Calculated properties

Compound & Symmetry & Case & Functional & Cell volume per atom [Å3/atom] \\
\hline
Ga1 In1 O6 Zn3 & R3m & +1.5% uniaxial strain along [0001] & PBE & 12.4 \\
H2 Mg1 O5 Te1 & C2/c & - & SevenNet-l3i5 (machine-learned potential) & 12.4 \\